* MnFeNi2 (I-4m2), +0.75% uniaxial strain along [100]: DFT-PBEsol (remark: not the ground state) calculated band gap 0.00 eV
* Cd₄SSeTe₂ (Pm): DFT-PBE (remark: doubtful: the gap is so narrow that the bands may be crossed or inverted) calculated band gap 0.13 eV
* Ga₃PAs₂ (P3m1), at 2 GPa: HSE06@PBE calculated band gap 1.32 eV
* polar orthorhombic HfO₂ (Pca2₁), +1% biaxial strain in the (001) plane: DFT-PBEsol calculated band gap 4.32 eV [lab value: unstrained HfO2 (phase not stated): band gap = 5.68 eV (approximate value)]